DFT results

| Crystal | Space group | Case | Functional | Remark | Result |
|---|---|---|---|---|---|
| corundum (alumina) | - | phosphorus interstitial defect | HSE06 | a lower state may be missing; not converged with the cell's size; this method missed its lab check on levels | ZPL position for electron capture by a center of charge +4 6.01 eV; relaxation energy for electron capture in charge state +4 2.58 eV; ⟨ħω⟩ (e⁻ capture, initial q = +4) 80 meV; classical nonradiative multiphonon (NMP) barrier for electron capture in charge state +4 1.13 eV; luminescence peak if a centre of charge +4 captures an electron radiatively 3.42 eV; emission FWHM at 300 K for electron capture in charge state +4 1.12 eV |
| diamond (carbon) | - | copper substitutional, defect conc. 1E20/cm³, zero charge, 3 unpaired e⁻ | r2SCAN + T-matrix and Boltzmann transport | this method missed its lab check; leaves out scattering by the defect's spin or reorientation | defect contribution to the mean phonon scattering rate at 4 THz 1.9 ns⁻¹; defect contribution to the mean phonon scattering rate at 6 THz 61 ns⁻¹; defect contribution to the mean phonon scattering rate at 8 THz 390 ns⁻¹; defect contribution to the mean phonon scattering rate at 12 THz 53 ns⁻¹; defect contribution to the mean phonon scattering rate at 16 THz 95 ns⁻¹; defect contribution to the mean phonon scattering rate at 24 THz 110 ns⁻¹ |
| gas-phase protolysis Ir(acac)(cod) + HCl → Ir(cod)Cl + Hacac | - | Hacac: acetylacetone (enol), acac: acetylacetonate, cod: 1,5-cyclooctadiene | r2SCAN-D4//ωB97X-D3(BJ) | the same calculation in ωB97M-V missed its lab check on transition metals' reaction enthalpies | reaction enthalpy ΔH$_r$ (298 K) 65.3 kJ mol⁻¹ |
| gaseous tris(diethylamido)gallium (Ga(NEt2)3) | - | N atom (bonded to 2 C and Ga; one of 3 alike), isolated molecule | PBEsol ΔSCF on r2SCAN+rVV10 geometries | its lab check passed, but lacked some of these elements | N 1s binding energy (referenced to the vacuum level, calibrated to one measured line) 403.29 eV; N 1s BE shift from N with 3 bonded H neighbors in NH$_3$ vapor -2.23 eV |
| bare Mo(110) versus amorphous SiO2 with 4.1 OH per nm² | - | initial uptake of dicarbonyl(cyclopentadienyl)(ethyl)ruthenium with no inhibitor, precursor at 10 Pa | transition-state theory on r2SCAN+rVV10 (no better than guessing on published processes) | this method missed its lab check on sticking probabilities; first steps on ideal surfaces, not a film's selectivity; one patch of a glass that a learned potential made; the slab has a lower form; this approach missed its lab check on selectivity; uptake on Mo(110) may be too high; uptake on SiO2 is rough | log10 of the Mo(110)/SiO$_2$ uptake rate ratio at 150 °C 6.3; log10 of the Mo(110)/SiO$_2$ uptake rate ratio at 250 °C 6.1; log10 of the Mo(110)/SiO$_2$ uptake rate ratio at 350 °C 5.9 |
| V$_4$P$_3$ | Cmcm | - | r2SCAN+rVV10//rev-vdW-DF2 | not checked against measurements | Δ$_f$H at T = 298 K, harmonic, referenced to V(s) + black P -0.949 eV atom⁻¹ |
| gas-phase dissociative ionization e⁻ + Cu(acac)(NCMe) → Cu(NCMe) + acac⁺ (rearranged) + 2 e⁻ | - | NCMe: acetonitrile, acac: acetylacetonato | r2SCAN-D4//ωB97X-D3(BJ) | not checked against measurements | thermodynamic threshold energy at 0 K 12.70 eV |
| (2×4) mixed-dimer phase of the bare InP(001) surface | - | reaction H2S(g) → SH* + H* (dissociative adsorption; SH goes to the In atom and H to the P atom) at the two atoms of one dimer (bare In and bare P), 2.77 nm² simulation cell | transition-state theory on HSE06-D3(BJ)//r2SCAN+rVV10 | r2SCAN+rVV10 missed its lab check on barriers | log10 r (r in s⁻¹ per free site), from the gas phase at 1 Torr and 400 °C 4.2; log10 r (r in s⁻¹ per free site), from the gas phase at 1 Torr and 550 °C 4.0; log10 r (r in s⁻¹ per free site), from the gas phase at 1 Torr and 700 °C 3.8; log10 of the rate constant in s⁻¹ from the adsorbed state at 400 °C 9.4; log10 of the rate constant in s⁻¹ from the adsorbed state at 550 °C 9.8; log10 of the rate constant in s⁻¹ from the adsorbed state at 700 °C 10.0 |
| reaction 5 NbF5(g) + 37/4 SiHCl3(g) + 37/4 H2(g) → Nb5Si3(s) + 25/4 SiF4(g) + 111/4 HCl(g) | - | - | CCSD(T) with measured sublimation enthalpies and rev-vdW-DF2's formation energy of the solid | - | ΔH(298 K) of reaction -0.05 eV |
| wurtzite Al0.67Sc0.33N with Ga on 8.33% of the cation sites | - | (0001) film at +1% biaxial strain, one quasi-random Al28Sc16Ga4N48 cell | PBEsol | not checked against measurements | lattice constant a 3.304 Å; lattice constant c 4.933 Å |
| substitutional N on the O site in amorphous In-Ga-O (In:Ga = 2:1) | - | at an O site with original In–O bond lengths of 2.12, 2.15, 2.24 and 2.26 Å | r2SCAN | a learned potential made the glass; not checked against measurements, and a related check on crystals missed; a single hole may be bound too weakly; one site in one model | charge-state transition level (+/0) under the CBM 0.18 eV; charge-state transition level (0/-) under the CBM 0.25 eV; charge-state transition level (+/0) referenced to the VBM 1.20 eV; charge-state transition level (0/-) referenced to the VBM 1.13 eV |
| bare (001) surface of C54-TiSi$_2$ | - | surface Ti atom (bonded to H and 8 Si; 0.1 Å below the adsorbate-free surface's top heavy atom) beside reacted HCl (split into Cl (on Ti) and H (on Si and Ti)), adsorbate coverage of 0.64 per nm² | r2SCAN ΔSCF on r2SCAN+rVV10 geometries | its lab check passed, but had no case like this; the thin slab distorts; the surface is metastable, as it has a lower form; includes a rearrangement of the slab; other products may be lower | Ti 2p3/2 binding energy shift relative to the substrate peak 0.50 eV; Ti 2p3/2 CLS in the initial-state approximation, relative to the substrate peak 0.80 eV; Ti 2p3/2 core-level shift from the substrate line (final-state part only) -0.30 eV |